First-principles data

AlN:Ca,Si (12.5 and 12.5 cat%, respectively), layered hexagonal structure with the layers fixed flat (zero pressure, one Al36Ca6Si6N48 SQS) was studied in HSE06 on r2SCAN+rVV10 geometries (remark: not checked against measurements), where its energy above the wurtzite phase equals 271.5 meV per formula unit.